First-principles data

[r2SCAN+rVV10] a single C adatom on W(100) (remark: the slab's magnetism may be an artefact): distance to the nearest W atom (at the easiest hop's saddle) = 1.99 Å, height above the clean surface's outermost atom (at the easiest hop's saddle) = 0.30 Å, Bader charge (at the easiest hop's saddle) = -1.34 e, magnitude of its Hirshfeld spin moment (at the easiest hop's saddle) = 0.00 μB